Simulation summary

formula	space group	case	method	Seebeck coefficient with 10¹⁹ electrons per cm³ at 300 K from the bands alone [μV/K]	conductivity mass with 10¹⁹ electrons per cm³ at 300 K [mₑ]	complexity factor with 10¹⁹ electrons per cm³ at 300 K	peak power factor with electrons at 300 K for 10 fs [μW/(cm K²)]	peak power factor with electrons at 300 K for 10 fs along the best axis [μW/(cm K²)]	ratio of the best axis's peak power factor with electrons at 300 K to the worst axis's at that doping
AgHg2AlTe4	Pc	temperature: 300, bands: hse06, doping: 19	Boltzmann transport at a constant relaxation time (r²SCAN's bands fitted to HSE06's, with spin-orbit coupling)	-57	0.11	0.7	1.1	1.2	1.2
CaAl2Si2-type BaCd2As2	P-3m1	temperature: 300, bands: hse06, doping: 19	Boltzmann transport at a constant relaxation time (r²SCAN's bands fitted to HSE06's, with spin-orbit coupling)	-159	0.13	3.7	5.9	9.1	234.7